Calculated properties

r²SCAN+rVV10 run on pristine (-111) facet of m-ZrO2, surface O atom (bonded to 2 Zr, and to W of the adsorbate; 0.2 Å above the adsorbate-free surface's top heavy atom) beside reacted WCl6 (split into Cl5W (on O and Zr) and Cl (on Zr)), 0.75 nm⁻² coverage (remark: other products may be lower) finished: shortest bond length O-Zr = 2.31 Å, longest bond length O-Zr = 2.46 Å, bond length O-W (to the adsorbate) = 1.78 Å